Computed values

Compound & Symmetry & System & Method & Remark & ΔE$_f$ [eV] \\
\hline
chalcopyrite beryllium silicon nitride & - & neutral beryllium antisite on the silicon site, 32-atom cell, from the pure elements & PBE+D3(BJ) & doubtful: it includes the strain energy of another functional's geometry & 4.96 \\
lithium hydroxide & #129 & neutral lithium-site vacancy, 48-atom cell, from the pure elements & r2SCAN+D4 & - & 5.48 \\
Cd$_5$S$_2$SeTe$_2$ & #8 & neutral sulfur self-interstitial, 30-atom cell, from the pure elements & LDA & - & 0.83 \\
hexagonal yttria & #164 & neutral hydrogen interstitial, under +1% of biaxial strain in the (0001) plane, 30-atom cell, O-rich & PBEsol & doubtful: it includes the strain energy of another functional's geometry & 2.15 \\
KCu4S3 & P4/mmm & neutral H interstitial, 32-atom cell, from the pure elements & PET-MAD-S 1.6 (machine-learned potential) & - & 0.48 \\
ordered W$_{0.75}$Mo$_{0.25}$S$_2$ & #187 & neutral tungsten-site vacancy (site 1 of 2), 48-atom cell, from the pure elements & r2SCAN+rVV10 & doubtful: it includes the strain energy of another functional's geometry & 6.53 \\
zinc blende gallium bismuthide & - & neutral oxygen interstitial, 32-atom cell, Ga-rich & AM05 & doubtful: it includes the strain energy of another functional's geometry & -0.89 \\
NbMo2CN2 & P3m1 & neutral H interstitial, 24-atom cell, from the pure elements & r2SCAN & - & 0.88 \\
ordered Hf$_{0.25}$Zr$_{0.75}$O$_2$ & #38 & neutral lithium interstitial, 24-atom cell, from the pure elements & SevenNet-0 (machine-learned potential) & - & 1.03 \\
α-silver gallium oxide & - & neutral gallium-site vacancy, 28-atom cell, from the pure elements & PBEsol & - & 7.73 \\
In$_3$Al$_2$P$_4$As & #8 & neutral phosphorus self-interstitial, 30-atom cell, from the pure elements & LDA & doubtful: it includes the strain energy of another functional's geometry & 2.91 \\
PbGe$_7$ & #25 & neutral lithium interstitial, 32-atom cell, Pb-rich & PBE & doubtful: it includes the strain energy of another functional's geometry & 0.11 \\